crystal; symmetry; theory; r2SCAN band gap with spin-orbit coupling [eV]
tetragonal HgZnSe2; I-42d, tetragonal; r²SCAN + SOC; 0.39